- intermetallic CoPt in P6₃/mmc: DFT (r2SCAN) mass density 15.72 g/cm³, cohesive energy (E_coh) 5.29 eV per atom, electronic DOS g(EF) 0.724 per eV per atom; vs measured: CoPt (P4/mmm): density = 15.7 g/cm³ (permanent-magnet alloy, 76.7 wt% Pt)